Compound	Space group	System	Method	Remark	Result
tetragonal Ge2Si5C	I-4	(100) facet, 5.3 Å film	SCAN	doubtful: it includes the strain energy of another functional's geometry	surface energy γ 1.30 J m⁻²
monoclinic ZnCd4MgSe5S	Pm	-	MACE-MPA-0 (machine-learned potential)	-	shear modulus (VRH average) 15.35 GPa; Hill-averaged Young's modulus 41.23 GPa; frequency of the highest optical mode at Γ in the computed cell 276.1 cm-1; formation energy referenced to the Pm phases of MgCd4ZnSe6 and MgCd4ZnS6 8.696 meV atom⁻¹; Voigt-Reuss-Hill Poisson ratio ν_VRH 0.343; longitudinal sound velocity v_l (polycrystalline) 3.659 km/s
rhombohedral InYN2	R-3m	-	HSE06@PBE	-	calculated lowest direct bandgap 2.758 eV
rhombohedral ordered Ge0.1Si0.9	R3m	substitutional arsenic impurity at the silicon site (site 5 of 9), 1 in 36	LDA	doubtful: it includes the strain energy of another functional's geometry	ΔE_sub 0.36 eV
rhombohedral ordered Cd0.6Zn0.4S0.6Se0.4	R3m	(11-20) facet, 4.1 Å film	PBEsol	-	ionization potential 5.90 eV
orthorhombic ordered WGe0.5Si1.5	Amm2	(010) facet, 4.6 Å film	PBE	-	average distance from each atom to its closest neighbor 2.570 Å; separation of the film's two opposite outermost atomic planes 3.206 Å; minimum interatomic distance 2.534 Å
trigonal ordered GaAs0.5Sb0.5	P3m1	neutral antisite antimony on the gallium sublattice (next to 1 As and 3 Sb), 36-atom cell	PBEsol	doubtful: the moment doesn't fit the electron count, so bands are partly filled on this k-mesh	net spin magnetisation per cell 0.879 μB; highest spin magnetic moment among all atomic sites 0.064 μB
orthorhombic ordered Sn0.5Ge0.5O2	Cmmm	(010) facet, 13.3 Å film	PBE+D3	doubtful: it includes the strain energy of another functional's geometry	surface energy γ 1.22 J m⁻²
triclinic Al2Ga4InSb7	P1	substitutional zinc impurity at the aluminum site (site 2 of 2), 1 in 4	PBE	-	ΔE_sub 0.41 eV
monoclinic ordered Ta0.5Nb0.5Ru	P2/m	(100) facet, 9.0 Å film	PBEsol	-	density of states within about 0.2 eV of the Fermi energy 0.594 states/eV per atom
tetragonal ordered Ga0.8Al0.2P0.4As0.6	I-4m2	(100) facet, 5.9 Å film	PBEsol	-	average distance from each atom to its closest neighbor 2.388 Å; separation of the film's two opposite outermost atomic planes 4.503 Å; minimum interatomic distance 2.347 Å
orthorhombic ordered Ga0.4Al0.6Sb	Imm2	-	r²SCAN	-	volume per atom 29.3 A^3/atom
rhombohedral MoSeTe	R3m	2D form, 2 layers	LDA	doubtful	ionization potential 5.63 eV
tetragonal sodium lanthanum oxide	I41/amd	(001) facet, 11.4 Å film	HSE06@PBE	-	calculated lowest direct bandgap 3.280 eV
rock-salt hafnium(IV) carbide	-	(001) facet, 11.6 Å film	PBEsol	-	density of states within about 0.2 eV of the Fermi energy 0.149 states/eV per atom
monoclinic VTa3Se8	C2/m	2D form, 2 layers	HSE06	-	calculated E_gap 0.00 eV